Simulation summary

crystal	space group	theory	result
A15 Nb3Pb	-	r²SCAN	mean Bader charge on niobium atoms 0.34 e; mean Bader charge on lead atoms -1.01 e
Sc4Ru2PtSn	R-3m	r²SCAN	mean Bader charge on scandium atoms 1.54 e; mean Bader charge on ruthenium atoms -1.52 e; mean Bader charge on platinum atoms -2.02 e; mean Bader charge on tin atoms -1.10 e
monoclinic LaMg3Zn2	C2/m	r²SCAN	mean Bader charge on lanthanum atoms 1.36 e; mean Bader charge on magnesium atoms 1.15 e; mean Bader charge on zinc atoms -2.40 e
trigonal HfW3Fe8	P3m1	r²SCAN	mean Bader charge on hafnium atoms 1.52 e; mean Bader charge on tungsten atoms 0.08 e; mean Bader charge on iron atoms -0.22 e
hexagonal SrGa2	P6/mmm	r²SCAN	mean Bader charge on strontium atoms 1.38 e; mean Bader charge on gallium atoms -0.69 e
monoclinic Ga3Al7	C2/m	r²SCAN	mean Bader charge on gallium atoms -0.77 e; mean Bader charge on aluminum atoms 0.33 e
ScHf2Si2	P4/mbm	r²SCAN	mean Bader charge on scandium atoms 1.37 e; mean Bader charge on hafnium atoms 1.09 e; mean Bader charge on silicon atoms -1.78 e
orthorhombic CaCuScSeS2	Cmcm	r²SCAN	mean Bader charge on calcium atoms 1.53 e; mean Bader charge on copper atoms 0.34 e; mean Bader charge on scandium atoms 1.84 e; mean Bader charge on selenium atoms -1.17 e; mean Bader charge on sulfur atoms -1.27 e
YScWO6	P-31c	r²SCAN	mean Bader charge on yttrium atoms 2.35 e; mean Bader charge on scandium atoms 2.10 e; mean Bader charge on tungsten atoms 3.15 e; mean Bader charge on oxygen atoms -1.27 e
CoCuSb2	P-3m1	r²SCAN	mean Bader charge on cobalt atoms -0.24 e; mean Bader charge on copper atoms 0.02 e; mean Bader charge on antimony atoms 0.11 e
trigonal BiInMoO6	P-31c	r²SCAN	mean Bader charge on bismuth atoms 2.10 e; mean Bader charge on indium atoms 2.01 e; mean Bader charge on molybdenum atoms 2.87 e; mean Bader charge on oxygen atoms -1.16 e
tetragonal Sr2Pd3AuSb4	P-4m2	r²SCAN	mean Bader charge on strontium atoms 1.45 e; mean Bader charge on palladium atoms -0.67 e; mean Bader charge on gold atoms -0.71 e; mean Bader charge on antimony atoms -0.05 e
MgNi3Ge2	P63/mmc	r²SCAN	mean Bader charge on magnesium atoms 1.63 e; mean Bader charge on nickel atoms -0.42 e; mean Bader charge on germanium atoms -0.18 e
monoclinic C8H7ClO2Ru	P21/c	r2SCAN+rVV10	mean Bader charge on ruthenium atoms 0.93 e; mean Bader charge on hydrogen atoms 0.10 e; mean Bader charge on carbon atoms 0.17 e; mean Bader charge on oxygen atoms -1.20 e; mean Bader charge on chlorine atoms -0.59 e
tetragonal Mg2Rh2As	P4/mbm	r²SCAN	mean Bader charge on magnesium atoms 1.58 e; mean Bader charge on rhodium atoms -1.36 e; mean Bader charge on arsenic atoms -0.45 e
monoclinic K2AgSbBr6	P21/c	r2SCAN+rVV10	mean Bader charge on potassium atoms 0.86 e; mean Bader charge on silver atoms 0.55 e; mean Bader charge on antimony atoms 1.40 e; mean Bader charge on bromine atoms -0.61 e
tetragonal Co2Pt3Zn	P4/mmm	r²SCAN	mean Bader charge on cobalt atoms 0.61 e; mean Bader charge on platinum atoms -0.61 e; mean Bader charge on zinc atoms 0.62 e
orthorhombic ScNiSi	Pnma	r²SCAN	mean Bader charge on scandium atoms 1.59 e; mean Bader charge on nickel atoms -0.91 e; mean Bader charge on silicon atoms -0.68 e
triclinic AgZnF5	P-1	r²SCAN	mean Bader charge on silver atoms 1.56 e; mean Bader charge on zinc atoms 1.59 e; mean Bader charge on fluorine atoms -0.63 e
triclinic C15H11Cl2N3O2S	P-1	r2SCAN+rVV10	mean Bader charge on carbon atoms 0.25 e; mean Bader charge on hydrogen atoms 0.21 e; mean Bader charge on oxygen atoms -1.21 e; mean Bader charge on nitrogen atoms -1.02 e; mean Bader charge on sulfur atoms -0.03 e; mean Bader charge on chlorine atoms -0.25 e
triclinic Pt2Cu2Au3	P-1	r²SCAN	mean Bader charge on platinum atoms -0.24 e; mean Bader charge on copper atoms 0.41 e; mean Bader charge on gold atoms -0.11 e
triclinic NdCuW2O8	P-1	r²SCAN	mean Bader charge on neodymium atoms 2.36 e; mean Bader charge on copper atoms 0.80 e; mean Bader charge on tungsten atoms 3.08 e; mean Bader charge on oxygen atoms -1.16 e
triclinic MgZr6N	P-1	r²SCAN	mean Bader charge on magnesium atoms 1.29 e; mean Bader charge on zirconium atoms 0.12 e; mean Bader charge on nitrogen atoms -2.02 e
tetragonal CsRbFeF6	I-4m2	r2SCAN+U	mean Bader charge on cesium atoms 0.94 e; mean Bader charge on rubidium atoms 0.93 e; mean Bader charge on iron atoms 2.22 e; mean Bader charge on fluorine atoms -0.68 e
tetragonal Ti5MoPd4	P4/mmm	r²SCAN	mean Bader charge on titanium atoms 1.32 e; mean Bader charge on molybdenum atoms -1.09 e; mean Bader charge on palladium atoms -1.37 e
cubic MgNiIrSn	F-43m	r²SCAN	mean Bader charge on magnesium atoms 1.62 e; mean Bader charge on nickel atoms -0.36 e; mean Bader charge on iridium atoms -1.78 e; mean Bader charge on tin atoms 0.52 e
orthorhombic Sr2Mo2O5N	Pmmm	r2SCAN+U	mean Bader charge on strontium atoms 1.63 e; mean Bader charge on molybdenum atoms 2.38 e; mean Bader charge on oxygen atoms -1.30 e; mean Bader charge on nitrogen atoms -1.49 e
vacancy-ordered double perovskite Cs2SnCl6	-	r2SCAN+rVV10	mean Bader charge on cesium atoms 0.88 e; mean Bader charge on tin atoms 2.13 e; mean Bader charge on chlorine atoms -0.65 e
triclinic MgNi2O4	P-1	r2SCAN+U	mean Bader charge on magnesium atoms 1.75 e; mean Bader charge on nickel atoms 1.37 e; mean Bader charge on oxygen atoms -1.13 e
tetragonal CaFe4Al8	I4/mmm	r²SCAN	mean Bader charge on calcium atoms 1.28 e; mean Bader charge on iron atoms -1.76 e; mean Bader charge on aluminum atoms 0.72 e
tetragonal La3NiIn11	P4/mmm	r²SCAN	mean Bader charge on lanthanum atoms 1.22 e; mean Bader charge on nickel atoms -0.50 e; mean Bader charge on indium atoms -0.29 e
orthorhombic KPaPuS4	Imma	r2SCAN+rVV10	mean Bader charge on potassium atoms 0.83 e; mean Bader charge on protactinium atoms 2.25 e; mean Bader charge on plutonium atoms 1.84 e; mean Bader charge on sulfur atoms -1.23 e